compound  case  method  remark  result
SiGe (space group F-43m) doped with 8.7×10²⁰ cm⁻³ Ga occupying 3.7% of the Si sublattice  ordered alloy, neutral dopants in a periodic supercell, undoped r2SCAN lattice parameters, without SOC  TASK on r²SCAN geometries  the same calculation in HSE06 missed its lab check  optical effective mass (undoped host with as many holes in rigid bands) 0.301 m_e; unscreened plasma energy (undoped host with as many holes in rigid bands) 1.99 eV
2H-MoSe2 (P63/mmc) with V on 3.12% of the Mo sites (5.0×10²⁰ cm⁻³)  bulk layered crystal, periodic array of neutral dopants, at the undoped r2SCAN+rVV10 lattice, no spin-orbit coupling  r²SCAN on r²SCAN+rVV10 geometries  the same calculation in HSE06 missed its lab check; the sampled k-points may miss some valleys  optical effective mass (undoped host with as many holes in jellium) 1.00 m_e; unscreened plasma energy (undoped host with as many holes in jellium) 0.834 eV
SiGe (F-43m) with Al on 3.12% of the Si sites (7.3×10²⁰ cm⁻³)  ordered alloy, periodic array of neutral dopants, at the undoped r2SCAN lattice, no spin-orbit coupling  DFT (r2SCAN)  the same calculation in HSE06 missed its lab check  optical effective mass (undoped host with as many holes in rigid bands) 0.317 m_e; unscreened plasma energy (undoped host with as many holes in rigid bands) 1.78 eV
2H-MoSe2 (P63/mmc) with As on 1.56% of the Se sites (5.0×10²⁰ cm⁻³)  bulk layered crystal, periodic array of neutral dopants, at the undoped r2SCAN+rVV10 lattice, no spin-orbit coupling  LAK on r²SCAN+rVV10 geometries  the same calculation in HSE06 missed its lab check  optical effective mass (undoped host with as many holes in rigid bands) 0.987 m_e; unscreened plasma energy (undoped host with as many holes in rigid bands) 0.840 eV